First-principles data

HSE06 hybrid DFT predicts that V_In near the Al2O3/In0.5Ga0.5As(110) interface (depth 7.0 Å in In0.5Ga0.5As from interface 2, the lower (110) In0.5Ga0.5As face in contact with Al2O3, bonded to 4 As) (remark: one site in one model; the defect moves or rebonds away from this site; this method missed its lab check; includes rebonding) has a 1D configuration coordinate offset ΔQ, charge states +1/-2 of 23.6 amu^½ Å.
RPBE gives diffusion of the interstitial N along the (112)[1-10] symmetric tilt grain boundary in C11b MoSi2 (remark: not checked against measurements) a segregation energy referenced to the identical defect in bulk MoSi2 (negative values favor segregation) of -1.20 eV.
rev-vdW-DF2 gives an ordered monolayer of the carboxylic acid C5H10O2 (R-COOH → RCOO* + ½ H2, R = butyl) on Ir(111) (clean surface) (Γ = 5.24 molecules nm⁻², 1/cell) a number of tail bonds in the gauche conformation of 0 per cell, a mean molecule–substrate bond count of 2 per molecule and a mean bonding distance between oxygen in the molecule and iridium in the surface of 2.12 Å.
RPBE on r2SCAN geometries gives dissolved Sb in W2C [P-31m] (rich limits set by the pure elements or spontaneous vacancies, ignoring other compounds) (remark: the same calculation in r2SCAN missed its lab check; this route is in doubt) an equilibrium E_a for W-vacancy-assisted diffusion from the ground-state site, W-rich of 3.27 eV and an equilibrium E_a for W-vacancy-assisted diffusion from the ground-state site, C-rich of 3.22 eV.
r2SCAN + T-matrix and Boltzmann transport predicts that a Cr atom occupying a C lattice site (Cr(C)) in 3C-SiC (charge state +2, 2 unpaired electrons, off-site Cr resembling a vacancy-interstitial pair, free-carrier scattering neglected, defect concentration 1 × 10²⁰ cm⁻³) (remark: this method missed its lab check on dopants that give free carriers; the defect's scattering is probably a little low; leaves out scattering by the defect's spin or reorientation; may not be converged in the phonon mesh; rough, as a distortion around the defect is nearly unstable; the force constants are rough) has a relative reduction in κ_ph (300 K) of 72 % and an increase in inverse thermal conductivity at 300 K of 5.1 m K/kW.
r2SCAN meta-GGA gives the vacancy-Al pair (V(O)–Al(Hf)) in m-HfO2 (3-fold Hf-coordinated O site, mean distance 2.08 Å, total magnetic moment 0 μB for q = +1 and 1 μB for q = 0) (remark: such energies were too low in their lab check) a vertical photoionization energy for electron emission from charge state 0 of 2.24 eV.
r2SCAN on HSE06 geometries predicts that the N-B pair (N(C)–B(C)) in C [Fd-3m, cubic] (charge -1, spin 1/2, about Cs symmetry, nucleus: C with 4 C at 1.48 to 1.55 Å, 1.48 Å from the atom with the most spin, mean of 2 alike) (remark: in a test radical the isotropic part was over 25% off the all-electron value) has a carbon-13 contact hyperfine coupling of -23.9 MHz and a dipolar ¹³C hyperfine coupling constant T (A∥ = a_iso + 2T) of 0.78 MHz.
rev-vdW-DF2 predicts that the Cu_Ru defect 2.3 Å below the Ru(10-11) surface has a Cu height above the topmost atoms of the clean surface of -2.35 Å, a Cu offset from the lattice site of 0.07 Å, a d_min(Cu–Ru) of 2.60 Å, an AIM atomic charge q_Cu of 0.10 e and a maximum relaxation distance of any host atom of 0.04 Å.
r2SCAN on HSE06 geometries predicts that Zn on Al's site next to a vacancy of N in wurtzite AlN [P63mc] (charge +1, spin 1/2, about Cs symmetry, nucleus: Al with 3 N at 1.84 to 1.85 Å, with the most spin, mean of 2 alike) has an aluminum-27 nuclear quadrupole coupling eQV_zz/h of 21.2 MHz and a net spin within the atom's Voronoi cell of 0.214 electrons.
r2SCAN+rVV10 predicts that a bilayer of GaSe-type Ga2SeTe (Te-Ga-Ga-Se from the bottom) on GaSe-type Ga2SeTe (Se-Ga-Ga-Te from the bottom) with its upper layer shifted 1/6 of the cell's long diagonal from AbbA AccA stacking (sites lettered from the bottom, anions in capitals, AbbA BaaB is at 1/3) (remark: not checked against measurements) has a stacking energy relative to AbbA BaaB of 48.43 meV per unit cell and a perpendicular distance between facing atomic planes of neighbouring layers of 3.996 Å.
DD-RSH-CAM gives a Mn interstitial defect (Mn(i)) in gallium aluminum phosphide (Ga3AlP4) [P-43m, cubic] (chemically ordered alloy) (remark: this charge state isn't settled) a distance between Mn and its nearest neighbor P in the +2 charge state of 2.43 Å, a distance between Mn and its nearest neighbor P in the +1 charge state of 2.42 Å, a distance between Mn and its nearest neighbor P in the 0 charge state of 2.43 Å and a distance between Mn and its nearest neighbor P in the -1 charge state of 2.44 Å.
r2SCAN meta-GGA gives substitutional W on Al sites at the Al3Sc(111)/TaN(0001) interface (WC-type TaN, Ta-terminated) (areal solute density 1/0.87 nm⁻², commensurate 1:4 surface cells, θ = 0°, ε(TaN) = -1.6%, -1.6%) (remark: not checked against measurements; an idealized interface, with no sites tried inside the TaN; the host has moments that may be an artifact; the conductor would break within itself first) an energy change on moving a substitutional solute atom from bulk Al3Sc to the TaN fracture surface of 1.74 eV.